Computed values

- D011 nickel trialuminide, substitutional Hg on the Al site (3-fold site), 1 of 24 replaced: HSE06 substitutional energy 1.16 eV
- rhombohedral Al₂PAs (R3), substitutional Ge on the P site (site 1 of 2), 1 of 8 replaced: PBEsol+D3(BJ) (remark: doubtful: it includes the strain energy of another functional's geometry) substitutional energy 1.52 eV
- trigonal Zr₃Ti₃NiSb₂ (P31m), substitutional vanadium on the Ti site, 1 of 9 replaced: HSE06 substitutional energy 0.57 eV
- monoclinic InAl₂N₂As (Cm), substitutional C on the N site (site 1 of 4), 1 of 12 replaced: r²SCAN substitutional energy 2.28 eV
- cubic Fe₃Ir (Fm-3m), substitutional Co on the Fe site (next to 8 Fe), 1 of 24 replaced: r²SCAN+rVV10 substitutional energy -0.29 eV
- monoclinic ZrPS (C2/m), substitutional Br on the S site, 1 of 10 replaced: HSE06 (remark: doubtful: it includes the strain energy of another functional's geometry) substitutional energy 0.30 eV
- monoclinic MgCd₂Zn₂O₅ (Cm), substitutional Fe on the Zn site (site 2 of 2), 1 of 6 replaced: HSE06 substitutional energy 0.12 eV
- Nb2AsP (C2), Hf substituting for Nb (site 5 of 5), 1 in 16: r²SCAN (remark: doubtful) substitutional energy -0.19 eV
- Zr₃TiS₈, substitutional P on the S site (next to 1 Ti and 2 Zr) in a sheet, 1 of 24 replaced: PBEsol (remark: doubtful) substitutional energy 2.49 eV
- monoclinic Ti₃SnC (C2/m), substitutional Ta on the Ti site (site 2 of 2), 1 of 18 replaced: r²SCAN substitutional energy 0.94 eV
- CmSe2 (P4/nmm), Te substituting for Se (8-fold site), 1 in 16: r²SCAN substitutional energy 0.51 eV
- W2Rh9Ga (P4/mmm), In substituting for Ga, 1 in 4: HSE06 (remark: doubtful: it includes the strain energy of another functional's geometry) substitutional energy 0.62 eV
- tetragonal TaMn₂Ga (P4/mmm), substitutional Ti on the Ta site, 1 of 8 replaced: r²SCAN (remark: doubtful) substitutional energy -0.74 eV
- monoclinic LaPtSi₂ (C2/c), substitutional Ni on the Si site (3-fold site), 1 of 16 replaced: r²SCAN substitutional energy 0.79 eV
- hexagonal GST147, substitutional C on the Ge site, 1 of 4 replaced: r²SCAN+rVV10 substitutional energy 4.24 eV
- A15 Mo₃Pt, substitutional Nb on the Mo site, 1 of 24 replaced: rev-vdW-DF2 (remark: doubtful: it includes the strain energy of another functional's geometry) substitutional energy -0.53 eV
- monoclinic Zr₃GeSi (C2/m), substitutional Sn on the Si site, 1 of 6 replaced: r²SCAN substitutional energy 1.23 eV
- YSc2Rh3 (P4/mmm), Au substituting for Rh (13-fold site), 1 in 12: r²SCAN+D3(BJ) substitutional energy 0.45 eV
- HfS3 (P21/m), V substituting for Hf, 1 in 8: r²SCAN+D3(BJ) substitutional energy 2.67 eV
- tetragonal Mg₃CdTe₄ (P-4m2), substitutional I on the Te site (next to 2 Cd and 2 Mg), 1 of 16 replaced: AM05 (remark: doubtful: it includes the strain energy of another functional's geometry) substitutional energy 1.16 eV
- infinite-layer CaCuO₂, substitutional Ga on the Cu site, 1 of 8 replaced: r²SCAN substitutional energy -1.66 eV
- tetragonal Pt₃Cu₂Al₁₀ (I4/mmm), substitutional Co on the Cu site, 1 of 4 replaced: PBEsol substitutional energy -0.33 eV
- monoclinic InGa₄As₂Sb₃ (Cm), substitutional P on the Sb site (next to 4 Ga), 1 of 9 replaced: HSE06 substitutional energy -0.25 eV
- chalcopyrite silver thioaluminate, substitutional Bi on the Ag site, 1 of 8 replaced: MACE-MPA-0+D3(BJ) (machine-learned potential) substitutional energy 1.41 eV
- LiNbO2 (P63/mmc), Ca substituting for Li, 1 in 8: rMS-RPBEl substitutional energy 1.87 eV
- wurtzite-stannite MgCu₂SiSe₄, substitutional Ni on the Cu site, 1 of 8 replaced: r²SCAN substitutional energy 0.55 eV
- orthorhombic W₂SSe₃ (Pmm2), substitutional Sb on the Se site (site 1 of 3), 1 of 12 replaced: r²SCAN+rVV10 (remark: doubtful: it includes the strain energy of another functional's geometry) substitutional energy 2.36 eV
- monoclinic Zr₂Ta₂WC₅ (C2/m), substitutional Hf on the Zr site, 1 of 6 replaced: HSE06 substitutional energy -0.04 eV
- YPd6Ga4 (P-6m2), Zn substituting for Ga (9-fold site), 1 in 12: PET-OMat-S (machine-learned potential) substitutional energy 0.55 eV
- rhombohedral PtBi₂Se (R-3m), substitutional Te on the Se site, 1 of 7 replaced: LDA (remark: doubtful: it includes the strain energy of another functional's geometry) substitutional energy 0.35 eV
- Cu2CdSnSTe3 (Cm), As substituting for Te (site 2 of 2), 1 in 12: r²SCAN substitutional energy 0.69 eV
- tetragonal ScVAu₄ (P4/mmm), substitutional Ni on the Au site (next to 5 Au, 4 Sc and 1 V), 1 of 16 replaced: r²SCAN substitutional energy 0.69 eV